Computed values

Mn2Sr2OTe2F2 (I4/mmm) by DFT-PBEsol → B0 59 GPa
KAu2P2 (I4/mmm) by DFT-PBEsol → B0 83 GPa
GaRb2F5 (P4/mmm) by DFT-PBEsol → B0 25 GPa
NiMoTi2 (P4/mmm) by SevenNet-0 (machine-learned potential) → B0 187 GPa
SnWS2Se2 (P-6m2) by rVV10 → B0 43 GPa
CaTiPt2Ge (I-4m2) by DFT-PBEsol → B0 127 GPa
CuAgCaSi2 (I-4m2) by PET-MAD-S 1.6 (machine-learned potential) → B0 84 GPa
ordered Cs0.5Rb0.5PbI3 (Pmn2_1) by DFT-r2SCAN → B0 13 GPa
PtPdTi6 (Pm-3) by HISS → B0 170 GPa
TiLiKRbOF5 (Imm2) by DFT-PBEsol → B0 46 GPa
LiLaSe2 (P-3m1) by PET-OMAD-S (machine-learned potential) → B0 30 GPa
CoPt2Ni2 (I4mm) by DFT-PBEsol → B0 249 GPa
Mg4Hg2Se4TeS (Cm) by PET-MAD-S 1.6 (machine-learned potential) → B0 46 GPa
IrNbSi (F-43m) by DFT (LDA) → B0 227 GPa
Bi2CdBa2 (Cmc2_1) by DFT-PBEsol → B0 29 GPa
NbTaN (P4/nmm) by DFT-PBEsol → B0 274 GPa
ordered Mo0.5W0.5Au4 (Cmmm) by DFT-PBEsol → B0 199 GPa
GeSn10C (P3m1) by PET-OMat-S (machine-learned potential) → B0 40 GPa
PdYAs (P6_3mc) by DFT-HSE06 → B0 108 GPa
La5YO9 (P31m) by SevenNet-0 (machine-learned potential) → B0 106 GPa
YScAg2Ge2 (P3m1) by SevenNet-l3i5 (machine-learned potential) → B0 86 GPa
MoW4Nb (C2/m) by DFT-PBEsol → B0 291 GPa
Ta2Ti3CN4 (P3m1) by MACE-MPA-0 (machine-learned potential) → B0 311 GPa
TiAlMoNi (Cmm2) by EAM (force field) (remark: doubtful: the cell is unstable against strain in DFT) → B0 116 GPa